DFT results

Q: What does LDA+U give for CrGaF6 (R-3)?
A: The magnetic moment is 0.4 μB/atom.

Q: What does DFT (PBEsol) give for MnFe3Pd3Ni (Pmm2) (+1.6% biaxial strain in the (001) plane)?
A: The magnetic moment is 1.7 μB/atom.